DFT results

Compound & Case & Functional & Remark & Mean energy of the majority-spin W d level in the conduction band (above the valence band edge) [eV] & Bottom of the majority-spin W d level in the conduction band (above the valence band edge) [eV] & Top of the majority-spin W d level in the conduction band (above the valence band edge) [eV] & Filling of the majority-spin W d level in the conduction band [%] & Share on W of the majority-spin W d level in the conduction band [%] \\
\hline
MgZnO2 (Pmc21) with W on 3.12% of the Mg sites (6.6×10²⁰ cm⁻³) & ordered alloy, periodic array of neutral dopants, at the undoped r2SCAN lattice, site symmetry m, no spin-orbit coupling & LAK on r2SCAN geometries & not checked against measurements; another form is close in energy, and other methods may prefer it & 4.57 & 4.40 & 4.72 & 0.0 & 64 \\